{"formula": "bilayer of WSiGeN4 (N-Ge-N-W-N-Si-N from the bottom) on WSiGeN4 (N-Si-N-W-N-Ge-N from the bottom) sliding from AbBcBbA BcCaCcB to AbBcBbA CaAbAaC stacking", "case": "stacking sequence read from the bottom up, capital letters denote anions", "xc": "r2SCAN+rVV10", "remark": "this method missed its lab check", "width of a shear domain wall (Frenkel-Kontorova model) [nm]": 6.50}
{"formula": "AbbA BccB → AbbA CaaC sliding of GaSe-type Ga₂SSe (S-Ga-Ga-Se from the bottom) on GaSe-type Ga₂SSe (Se-Ga-Ga-S from the bottom)", "case": "stacking sequence read from the bottom up, capital letters denote anions", "xc": "rev-vdW-DF2", "remark": "the same calculation in r2SCAN+rVV10 missed its lab check; sensitive to the choice of valence shells", "width of a shear domain wall (Frenkel-Kontorova model) [nm]": 4.06}
{"formula": "parallel bilayer GaSe sliding from the AbbA BccB to the AbbA CaaC configuration", "case": "P = 2 GPa along the layer normal, ABC notation starting at the bottom, uppercase for anion sites", "xc": "rev-vdW-DF2", "remark": "the same calculation in r2SCAN+rVV10 missed its lab check; sensitive to the choice of valence shells", "width of a shear domain wall (Frenkel-Kontorova model) [nm]": 2.83}
{"formula": "parallel WSi₂N₄ bilayer sliding from AbBcBbA BcCaCcB to AbBcBbA CaAbAaC stacking", "case": "anion sites in capitals, lowest plane first, at a biaxial strain of -4%", "xc": "optB86b-vdW", "remark": "the same calculation in r2SCAN+rVV10 missed its lab check", "width of a shear domain wall (Frenkel-Kontorova model) [nm]": 8.68}
{"formula": "bilayer of BiTeI (I-Bi-Te from the bottom) on BiTeI (Te-Bi-I from the bottom) sliding from AbC AcB to AbC BaC stacking", "case": "stacking sequence read from the bottom up, capital letters denote anions", "xc": "r2SCAN+rVV10", "remark": "this method missed its lab check", "width of a shear domain wall (Frenkel-Kontorova model) [nm]": 3.33}
{"formula": "bilayer of α-In₂Se₃-type In₂S₃ (fourfold side up) on α-In₂Se₃-type In₂S₃ (fourfold side down) sliding from AbBcA BaCcB to AbBcA CbAaC stacking", "case": "anion sites in capitals, lowest plane first, at a biaxial strain of +2%", "xc": "DFT-LDA", "remark": "the same calculation in r2SCAN+rVV10 missed its lab check", "width of a shear domain wall (Frenkel-Kontorova model) [nm]": 2.99}